Ba2Fe3HP6O22 in #2 / r2SCAN+U shifted to the HSE06 gap / n(0): 1.72 / electronic part of the relative permittivity (εel): 2.95 / n at 589 nm: 1.75 / birefringence Δn at long wavelengths: 0.043 / birefringence at 589 nm: 0.049 / νd: 30
Ba2GeSb4S10 in #135 / r2SCAN+rVV10 / Pugh ratio (K/G): 1.41 / longitudinal sound velocity vL: 3.42 km/s / transverse acoustic velocity: 2.07 km/s / vm: 2.28 km/s / Debye temperature TD: 230 K / lower limit of lattice thermal conductivity: 0.48 W m⁻¹ K⁻¹